Computed values

According to r2SCAN, α-Ga2O3 (R-3c) with Sb on 6.25% of the Ga sites (2.6×10²¹ cm⁻³) (periodic array of neutral dopants, at the undoped r2SCAN lattice, no spin-orbit coupling) (remark: not checked against measurements) has a theoretical ⟨E⟩ − E_VBM of the Sb s gap level of 2.68 eV, a theoretical onset of the Sb s impurity band in the band gap, measured from the valence band top of 2.31 eV, a theoretical top of the Sb s level in the gap above the valence band edge of 2.75 eV, an electron filling of the in-gap Sb s impurity band of 100 % and a Sb-atom weight of the Sb s gap level of 35 %.